Computed values

According to rev-vdW-DF2, the surface reaction Mo(PF3)6(ad) → Mo(PF3)5(ad) + PF3(ad) on Si-terminated MoSi2(10-11) (hexagonal phase) has a d(Mo–P) at the transition state for the bond being cleaved of 3.77 angstrom, a transition-state imaginary-mode wavenumber with immobile slab atoms, sign dropped of 37 cm⁻¹, a net charge on the adsorbate at the saddle point (Bader partitioning) of -0.20 e and a zero-point vibrational energy correction to the forward reaction barrier of -0.05 eV. At the rev-vdW-DF2 level, the surface reaction Mo(PF2)2(PF3)3_ads → Mo(PF2)(PF3)3_ads + PF2_ads over Mo(110) (remark: the path may not begin at the reactant's pose) shows a d(Mo–P) at the transition state for the bond being cleaved of 2.88 angstrom, a transition-state imaginary-mode wavenumber with immobile slab atoms, sign dropped of 165 cm⁻¹, a net charge on the adsorbate at the saddle point (Bader partitioning) of -1.85 e and a zero-point vibrational energy correction to the forward reaction barrier of -0.03 eV. At the rev-vdW-DF2 level, the bond scission of adsorbed Mo(PF3)6 that gives Mo(PF3)5* and PF3* on the Si-terminated (110) surface of Mo3Si shows a d(Mo–P) at the transition state for the bond being cleaved of 3.81 angstrom, a transition-state imaginary-mode wavenumber with immobile slab atoms, sign dropped of 30 cm⁻¹, a net charge on the adsorbate at the saddle point (Bader partitioning) of -0.27 e and a zero-point vibrational energy correction to the forward reaction barrier of -0.05 eV.